Simulation summary

Task: estimate the DFT-HSE06 result for ordered CsBeBr₂.₅Cl₀.₅ (Cm) (remark: doubtful: it includes the strain energy of another functional's geometry).
Answer: energy of mixing ΔE_mix (reference states: CsBeCl₃ and CsBeBr₃, both in space group C2/m) -3.747 meV per atom

Task: estimate the AM05 result for ordered CsBeBr₁.₅Cl₁.₅ (P1) (remark: doubtful: it includes the strain energy of another functional's geometry).
Answer: energy of mixing ΔE_mix (reference states: CsBeCl₃ and CsBeBr₃, both in space group C2/m) -5.084 meV per atom